{"formula": "chalcopyrite AgInSe2", "sg": "I-42d", "case": "Mo substituting for In, 1 in 8", "xc": "PBEsol", "net spin magnetisation per cell [μ_B]": 1.071, "largest on-site spin moment [μ_B]": 0.783}
{"formula": "Bi4Sb2Se4Te5", "sg": "Cm, No. 8", "xc": "LDA", "volume per atom [Å3/atom]": 30.1}
{"formula": "BiCoO3", "sg": "Pnma", "case": "(100) surface, 10.9 Å film", "xc": "LDA", "conduction band minimum below the vacuum level [eV]": 5.04}
{"formula": "Zr2Fe3Si", "sg": "P6_3/mmc, No. 194", "xc": "PBEsol", "cell parameter a [Å]": 4.923, "lattice parameter c [Å]": 7.920}
{"formula": "TiGaO3", "sg": "R3c, No. 161", "xc": "MACE-MPA-0 (machine-learned potential)", "formation energy [eV atom⁻¹]": -2.42}
{"formula": "FeF2", "sg": "C2/m", "case": "(110) surface, 9.2 Å film", "xc": "HSE06", "remark": "not the ground state", "calculated electronic band gap [eV]": 2.62}
{"formula": "Cu2Si", "sg": "P-62m", "case": "(10-10) surface, 21.9 Å film", "xc": "PBEsol", "electron work function [eV]": 4.80}
{"formula": "Ag3In5Sn", "sg": "Cm, No. 8", "case": "point defect Va_In[0] (site 2 of 5), 27-atom supercell", "xc": "PBEsol", "density of states within about 0.4 eV of the Fermi energy [states/eV per atom]": 0.411}
{"formula": "SrNiGa3", "sg": "I4mm, No. 107", "case": "(100)-oriented surface, film 10.7 angstroms in thickness", "xc": "r2SCAN", "surface formation energy [J/m2]": 1.00}
{"formula": "UOS", "sg": "P4/nmm, No. 129", "xc": "PBEsol", "formation energy [eV atom⁻¹]": -2.39}
{"formula": "Ge2Sn4S4TeSe", "sg": "Cm, No. 8", "xc": "HSE06", "calculated electronic band gap [eV]": 1.19}
{"formula": "TaRh2Al", "sg": "I4/mmm", "case": "(100) surface, 8.1 Å film", "xc": "PBEsol", "density of states within about 0.2 eV of the Fermi energy [states/eV per atom]": 0.683}